First-principles data

## interstitial B at the (101)[010] symmetric tilt grain boundary in θ-CuAl2, most stable site, one solute atom per 0.92 nm²
r²SCAN results
remark: a lower structure of the clean boundary exists
r_min(B–Al) measured from the solute: 2.14 angstrom
r_min(B–Cu) measured from the solute: 2.22 angstrom
net Bader charge of the B solute: -2.59 e
boron solute atomic volume from Voronoi analysis: 10.6 Å³